Simulation summary

## HfPt2SeS4Te (Cm, #8)
r2SCAN+D3(BJ) results
ΔH_mix relative to HfPt2Se5Te (Cm) and HfPt2S5Te (Cm): -17.30 meV/atom

## HfPt2Se2S3Te (Cm)
PET-OMAD-S (machine-learned potential) results
remark: doubtful: it includes the strain energy of another functional's geometry
ΔH_mix relative to HfPt2Se5Te (Cm) and HfPt2S5Te (Cm): -7.623 meV/atom